DFT results

ωB97X-D3(BJ) predicts that the exchange reaction SiHCl₃(g) + Al(C₂H₅)₃(g) → SiCl₃CH₂CH₃(g) + AlH(C₂H₅)₂(g) has a 298 K reaction entropy at 1 bar of 8.6 J/(mol K) and a ΔZPE of reaction of -1.3 kJ mol⁻¹.

ωB97X-D3(BJ) gives the exchange reaction MoO₂F₂(g) + SiH₃N(CH₃)₂(g) → MoO₂(N(CH₃)₂)F(g) + SiH₃F(g) a 298 K reaction entropy at 1 bar of -11.1 J/(mol K) and a ΔZPE of reaction of 0.3 kJ mol⁻¹.

ωB97X-D3(BJ) gives the gas-phase oxidative addition CuCp + Si2H6 → Cu(SiH3)2Cp (remark: the bond is only partly broken in the product) a 298 K reaction entropy at 1 bar of -136.8 J/(mol K) and a ΔZPE of reaction of 8.7 kJ mol⁻¹.

ωB97X-D3(BJ) predicts that the gas-phase reaction RuO4 + Si(OH)2(OSiH3)2 → RuO3(OSi(OH)(OSiH3)2)(OH) (second reactant: a molecular model of a geminal silanol; surface modeled: silica) (remark: a species has a lower, rearranged form) has a 298 K reaction entropy at 1 bar of -168.2 J/(mol K) and a ΔZPE of reaction of 6.7 kJ mol⁻¹.

ωB97X-D3(BJ) gives the gas-phase abstraction Ir(MeCp)(chd) + H → Ir(cyclo[CH2CHCHCHCHCH])(MeCp) + H2 (chd: 1,3-cyclohexadiene) a 298 K reaction entropy at 1 bar of 25.4 J/(mol K) and a ΔZPE of reaction of -11.7 kJ mol⁻¹.

ωB97X-D3(BJ) predicts that the gas-phase ligand exchange Rh(Me-amd)(CO)2 + AlH3 → RhH(CO)2 + AlH2(Me-amd) (Me-amd: N,N'-dimethylacetamidinate) has a 298 K reaction entropy at 1 bar of 38.9 J/(mol K) and a ΔZPE of reaction of 3.7 kJ mol⁻¹.

ωB97X-D3(BJ) gives the exchange reaction TiBr₄(g) + SiH₂Cl₂(g) → TiHBr₃(g) + SiHBrCl₂(g) a 298 K reaction entropy at 1 bar of 25.5 J/(mol K) and a ΔZPE of reaction of -4.1 kJ mol⁻¹.

ωB97X-D3(BJ) predicts that the gas-phase reaction Ru(C2H5)Cp(CO) + HOSiH2OSiH2OH → RuH(OSiH2OSiH2OH)(C2H5)Cp(CO) (second reactant: a molecular model of a pair of neighbouring silanols; surface modeled: silica) (remark: a species has a lower, rearranged form) has a 298 K reaction entropy at 1 bar of -212.2 J/(mol K) and a ΔZPE of reaction of 7.4 kJ mol⁻¹.

ωB97X-D3(BJ) gives the gas-phase silylation Ir(acac)(CO)2 + SiH4 → Ir(SiH3)(CO)2 + Hacac (Hacac: acetylacetone (enol), acac: acetylacetonate) a 298 K reaction entropy at 1 bar of 65.2 J/(mol K) and a ΔZPE of reaction of 6.0 kJ mol⁻¹.

ωB97X-D3(BJ) predicts that the gas-phase oxidative addition NbCp(CO)3 + SiH4 → NbH(SiH3)Cp(CO)3 has a 298 K reaction entropy at 1 bar of -147.7 J/(mol K) and a ΔZPE of reaction of 5.4 kJ mol⁻¹.

ωB97X-D3(BJ) predicts that the formation of SnCl₃ and SiH₃Cl from SnCl₄ and SiH₃ via gas-phase abstraction has a 298 K reaction entropy at 1 bar of 18.1 J/(mol K) and a ΔZPE of reaction of 8.8 kJ mol⁻¹.

ωB97X-D3(BJ) predicts that the gas-phase reaction MoO2Br2 + C6H5OH → MoO(OC6H5)(OH)Br2 (second reactant: a molecular model of a phenolic hydroxyl; surface modeled: an oxidised carbon mask, or a resist) has a 298 K reaction entropy at 1 bar of -173.6 J/(mol K) and a ΔZPE of reaction of 1.8 kJ mol⁻¹.

ωB97X-D3(BJ) gives the gas-phase ligand exchange GeH4 + Al(CH3)3 → GeH3CH3 + AlH(CH3)2 a 298 K reaction entropy at 1 bar of 15.8 J/(mol K) and a ΔZPE of reaction of 2.7 kJ mol⁻¹.

ωB97X-D3(BJ) predicts that the gas-phase reaction Si(OCH3)3(CH2CH2CH3) + SiH(OSiH3)3 → SiH(OCH3)2(CH2CH2CH3) + Si(OCH3)(OSiH3)3 (second reactant: a molecular model of a hydride; surface modeled: silica) has a 298 K reaction entropy at 1 bar of 22.3 J/(mol K) and a ΔZPE of reaction of -2.0 kJ mol⁻¹.

ωB97X-D3(BJ) gives the gas-phase insertion InF3 + SiCl2 → In(SiCl2F)F2 a 298 K reaction entropy at 1 bar of -153.1 J/(mol K) and a ΔZPE of reaction of 7.9 kJ mol⁻¹.

ωB97X-D3(BJ) gives the formation of RhH(CH₃O)Cl(CO) from RhCl(CO) and CH₃OH by gas-phase oxidative addition a 298 K reaction entropy at 1 bar of -163.4 J/(mol K) and a ΔZPE of reaction of -4.0 kJ mol⁻¹.

ωB97X-D3(BJ) predicts that the exchange reaction BCl₃(g) + SiH₄(g) → BHCl₂(g) + SiH₃Cl(g) has a 298 K reaction entropy at 1 bar of 24.5 J/(mol K) and a ΔZPE of reaction of 5.9 kJ mol⁻¹.

ωB97X-D3(BJ) gives the gas-phase reaction HfCl4 + SiH(NH2)3 → HfHCl3 + SiCl(NH2)3 (second reactant: a molecular model of a hydride on nitride; surface modeled: silicon nitride) (remark: the pair has a much lower bound form, so the molecule may stay on the site instead) a 298 K reaction entropy at 1 bar of 12.7 J/(mol K) and a ΔZPE of reaction of -3.8 kJ mol⁻¹.

ωB97X-D3(BJ) predicts that the gas-phase oxidative addition CoCp(CO) + SiH2Cl2 → Co(SiH2Cl)CpCl(CO) has a 298 K reaction entropy at 1 bar of -193.2 J/(mol K) and a ΔZPE of reaction of 9.8 kJ mol⁻¹.

ωB97X-D3(BJ) predicts that the gas-phase ligand exchange Hf(N(CH3)2)4 + AlH3 → HfH(N(CH3)2)3 + AlH2(N(CH3)2) has a 298 K reaction entropy at 1 bar of 7.0 J/(mol K) and a ΔZPE of reaction of 8.5 kJ mol⁻¹.

ωB97X-D3(BJ) gives the gas-phase ligand exchange Pt(CH3)2(cod) + SiH2Cl2 → Pt(CH3)(cod)Cl + SiH2ClCH3 (cod: 1,5-cyclooctadiene) a 298 K reaction entropy at 1 bar of 10.5 J/(mol K) and a ΔZPE of reaction of 1.1 kJ mol⁻¹.

ωB97X-D3(BJ) gives the gas-phase ligand exchange SiHCl3 + SiH(CH3)3 → SiH2Cl2 + SiCl(CH3)3 a 298 K reaction entropy at 1 bar of 3.7 J/(mol K) and a ΔZPE of reaction of 0.0 kJ mol⁻¹.

ωB97X-D3(BJ) gives the gas-phase ligand exchange Pt(acac)2 + Al(CH3)3 → Pt(acac)(CH3) + Al(acac)(CH3)2 (acac: acetylacetonate) a 298 K reaction entropy at 1 bar of 29.8 J/(mol K) and a ΔZPE of reaction of 1.3 kJ mol⁻¹.

ωB97X-D3(BJ) predicts that the gas-phase abstraction Pt(MeCp)(CH3)3 + NH2 → Pt(cyclo[C(CH2)CHCHCHCH])(CH3)3 + NH3 has a 298 K reaction entropy at 1 bar of -6.3 J/(mol K) and a ΔZPE of reaction of 4.5 kJ mol⁻¹.